Computed values

CsCl-type RuAl Σ75 (3 -4 0)/(2 -11 10) asymmetric grain boundary (52.2°) decorated with O interstitials, ML-potential energy ranking 2 of 127 (1 = lowest energy), solute loading 0.75 atoms per nm² by RPBE (remark: not checked against measurements; it moved off that site as it relaxed) => E(segregated) − E(most stable site in bulk RuAl) -1.89 eV